Computed values

With r2SCAN+rVV10, we obtain for In2Te5 (I4/m, no. 87) a conduction-band effective mass of 0.33 m0.
With r2SCAN meta-GGA, we obtain for CuCdGaS3 (Cm, no. 8) a conduction-band effective mass of 0.16 m0.
Calculations on YZr9O20 (P1, no. 1) with r2SCAN meta-GGA yield a conduction-band effective mass of 22.00 m0.
Calculations on α-ZrNI (Pmmn, no. 59) with r2SCAN+rVV10 yield a conduction-band effective mass of 0.47 m0.
Calculations on SrZnAsH (P3m1, no. 156) with r2SCAN meta-GGA yield a conduction-band effective mass of 0.22 m0.
Calculations on MnZrO3 (R3c, no. 161) with r2SCAN+U yield a conduction-band effective mass of 3.70 m0.
With r2SCAN+U+rVV10, we obtain for MnFeCl5 (C2/c) a conduction-band effective mass of 4.40 m0.
With HSE06 hybrid DFT, we obtain for Ba2GaGeN (P2_1/m, no. 11) a conduction-band effective mass of 0.47 m0.
Calculations on RbNiRhF6 (P312, no. 149) with r2SCAN+U yield a conduction-band effective mass of 19.00 m0.
With r2SCAN meta-GGA, we obtain for Na3AgO2 (Ibam, no. 72) a conduction-band effective mass of 0.69 m0.
Calculations on MnH2Cl2 (C2/m, no. 12) with r2SCAN+U+rVV10 yield a conduction-band effective mass of 1.80 m0.
With r2SCAN meta-GGA, we obtain for Rb3SrHg2F9 (P-3m1) a conduction-band effective mass of 0.56 m0.